{"compound": "Co1 Fe1 Zr1 (001)", "space_group": "Imma", "method": "r2SCAN", "surface energy [J/m²]": 2.38}
{"compound": "Ga1 Hf1 Rh2 (112)", "space_group": "I4/mmm", "method": "the study of adsorption in HSE06+D4 (starting from r2SCAN's structures)", "adsorption energy of Cl by HSE06+D4 [eV]": -1.97, "adsorption energy of CO by HSE06+D4 [eV]": -1.76, "adsorption energy of Cl less that of CO by HSE06+D4 [eV]": -0.21}
{"compound": "eta-MgZn₂", "space_group": "P6₃/mmc", "method": "r2SCAN+rVV10", "net magnetic moment [μB per atom]": 0.00}
{"compound": "B1 Br3 Y3 (110)", "space_group": "I4₁32", "method": "r2SCAN", "adsorption energy of whole H2 in r2SCAN [eV]": -0.22}
{"compound": "Pd2 Sb1 Sr2 (100)", "space_group": "C2/c", "method": "r2SCAN", "work function [eV]": 2.37}
{"compound": "In1 Sc1 Te3", "space_group": "P3m1", "method": "r2SCAN+rVV10", "bulk modulus [GPa]": 29}
{"compound": "Pd2 Th1 Zn9", "space_group": "I4₁/amd", "method": "r2SCAN", "density [g/cm³]": 9.08, "energy above competing phases [meV/atom]": 4, "cohesive energy [eV/atom]": 2.66, "states at Fermi level [per eV per atom]": 0.39}
{"compound": "Ni7Si3", "space_group": "C2/m", "system": "(510) surface", "method": "RPBE", "remark": "on (510), next to Ni and Si", "barrier to splitting adsorbed N2 in RPBE [eV]": 2.86, "barrier to splitting gaseous N2 in RPBE [eV]": 2.62, "energy of N2's fragments side by side in RPBE [eV]": 1.37, "transition-state energy for splitting N2 in RPBE [eV]": 2.622}
{"compound": "ZrPtSi", "space_group": "Pnma", "system": "(112) surface", "method": "r2SCAN", "work function [eV]": 4.31}
{"compound": "Ge3 O9 Y2", "space_group": "P6₃/mcm", "method": "HSE06", "volume [Å³ per atom]": 14.5}
{"compound": "In31 Nb1 P32", "space_group": "P4̄3m", "method": "r2SCAN", "shear modulus [GPa]": 34, "Young's modulus [GPa]": 87}
{"compound": "C6 F26 Ir1 Mo1 O6 Sb4", "space_group": "P1", "method": "r2SCAN+rVV10", "remark": "the magnetic order is undecided", "net magnetic moment [μB per atom]": 0.02}